First-principles data

Ni3C (trinickel carbide) (R-3c, No. 167), Au substituting for Ni, substituted fraction x = 1/24; DFT (PBE) (remark: doubtful: it includes the strain energy of another functional's geometry); energy of substitution 1.56 eV
Al4As3PO16 (I-4); DFT (PBE); energy of mixing ΔE_mix (reference states: AlAsO4 and AlPO4, both in space group I-4) 1.995 meV/atom